## monoclinic Hf₄GeSe₅ (C2/m, no. 12)
DFT (r2SCAN) results
mean Bader basin volume (Hf): 13.8 Å³
mean Bader basin volume (Ge): 24.8 Å³
mean Bader basin volume (Se): 30.4 Å³

## Li4Tm3YSe8 (R-3m)
DFT (r2SCAN) results
energy above hull: 1 meV/atom
density: 5.76 g/cm³

## tetragonal intermetallic FeRh₃Ir₁₂ (P4/mmm, no. 123)
DFT (r2SCAN) results
electrons per atom (filled shells, Fe 3d): 6.5
band centre from the Fermi level (filled shells, Fe 3d): -3.54 eV
electrons per atom (filled shells, Rh 4d): 8.1
band centre from the Fermi level (filled shells, Rh 4d): -3.60 eV
electrons per atom (filled shells, Ir 5d): 7.8
band centre from the Fermi level (filled shells, Ir 5d): -3.76 eV

## HfIrZnAl (F-43m)
DFT (r2SCAN) results
cohesive energy with spin-orbit coupling: 5.08 eV/atom